First-principles data

## H-decorated Σ3 (112)[11̄0] coherent twin boundary of bcc Mo, at interstitial sites, 2.74 atoms nm⁻² of solute
r2SCAN meta-GGA results
shortest H-Mo distance: 1.96 Å
Bader charge of the H solute: -0.49 e
expansion normal to the boundary, relative to the clean one: 0.04 Å

## (110) slab in vacuum with 10 cation layers cleaved from bulk rock-salt MgO (space group Fm-3m), 2×2 cell, with 1 × (O replaced by 2 F) on each face per 50 Å² cell
one-shot HSE06 on r2SCAN+rVV10 orbitals and geometries results
remark: not checked against measurements
surface energy (mean of both faces, relative to the crystal and free HF and H2O at 0 K): 1.2 J/m2
energy relative to the bulk rock salt (Fm-3m) phase and free HF and H2O at 0 K: 193.3 meV per cation
energy change from the bare film (per O replaced by 2 F, taking up HF and giving off H2O, negative if favorable): -3.593 eV
change in ionisation energy from the bare film (from the bulk band edge, mean of both faces): 0.96 eV

## isolated slab with 6 metal-atom layers built from bulk ferroelectric Pca21 HfO₂ in the (001) orientation, polar c axis, 1×2 cell, 2 OH⁻ on the P+ face, 2 H⁺ on the P− face and 1 Si_Hf per 52 Å², Si in the P− surface cation layer
LDA on r2SCAN+rVV10 geometries results
remark: not checked against measurements; includes a lasting rearrangement of the host; sensitive to the arrangement of H
change on doping in the vacuum-level step (polarization's positive face minus polarization's negative face): -1.44 eV

## 4H-SiC [P63mc], interstitial O, 4H polytype, charge +1, spin 1/2, about Cs symmetry, nucleus: Si with 4 C at 1.81 to 1.87 Å, 1.81 Å from the atom with the most spin, mean of 2 alike
PBEsol on HSE06 geometries results
net spin on the atom (in its Voronoi cell): 0.012 electrons

## Ru [Fm-3m], Nb on Ru's site at the intrinsic stacking fault on (111)
PBEsol on rescaled r2SCAN geometries (VASP) results
remark: not checked against measurements
segregation energy (on the site nearest the fault plane, negative if bound): 0.171 eV
segregation energy (on the lowest site near the fault, negative if bound): -0.046 eV

## carbon–molybdenum neutral-atom pair in isolation, lowest-energy state found, with respect to the isolated atoms
scalar-relativistic PBE0 results
remark: not checked against measurements
interaction energy (1.5 Å apart): -4.004 eV

## aqueous half-reaction [FeCl4]⁻ + e⁻ ⇌ [FeCl4]²⁻
PBE0-D3(BJ)/SMD//B3LYP-D4 with 12 explicit outer waters results
remark: the method's mean absolute error on like measurements is 0.19 V
standard reduction potential vs SHE: 0.77 V

## amorphous 4:2:3 indium-gallium-zinc oxide, In atom (neighbours O at 2.10, 2.11, 2.16, 2.16 and 2.20 Å; nearest metal In at 3.02 Å; 2.45 Å from the defect) at an O vacancy (charge +1; the missing O was bonded to 3 In and 1 Zn; nearest metals Zn at 2.0 Å, In at 2.1 Å, In at 2.5 Å, In at 3.0 Å and Zn at 3.6 Å)
HSE06 on r2SCAN geometries results
remark: a learned potential made the glass; it may ionize in a larger cell; this form is never the stable one in HSE06
net s spin on the atom (in its PAW sphere): 0.008 electrons
net p spin on the atom (in its PAW sphere): 0.004 electrons
net d spin on the atom (in its PAW sphere): 0.002 electrons